{"compound": "GaAl6P7", "space_group": "Cm", "method": "r2SCAN", "calculated energy gap [eV]": 1.92}